Computed values

compound & space group & case & theory & result \\
\hline
IrAu8 & I4/mmm & - & r²SCAN+D3(BJ)-ATM+SOC & D(E) averaged from about 0.4 eV below to about 0.4 eV above E$_F$ 0.531 states/eV per atom \\
PbAl2ZrO6 & P-3m1 & (10-10) surface, 6.0 Å film & HSE06 & γ$_{surf}$ 0.22 J/m^2 \\